According to ωB97M-V/SMD//B3LYP-D4 with no outer waters, the monocation [VOCl(OH)(H2O)3]⁺ in water solution (distorted octahedral, S = 0) has a V–Cl Wiberg bond index of 0.79, a Wiberg bond index between vanadium and the oxo oxygen of 2.19, a vanadium–hydroxo Wiberg bond order (WBO) of 1.13, a lowest V–H2O bond order (Wiberg) of 0.16 and a maximum V–OH₂ Wiberg bond index of 0.33. At the ωB97M-V/SMD//B3LYP-D4 with no outer waters level, aqueous [VO2Cl(H2O)3] (distorted octahedral, singlet) shows a V–Cl Wiberg bond index of 0.60, a lowest V–oxo Wiberg bond index of 1.89, a highest V–oxo Wiberg bond order of 1.90, a lowest V–H2O bond order (Wiberg) of 0.15 and a maximum V–OH₂ Wiberg bond index of 0.29. At the ωB97M-V/SMD//B3LYP-D4 with no outer waters level, [VCl6]⁻ in aqueous solution (singlet octahedral complex) shows a V–Cl Wiberg bond index of 0.83.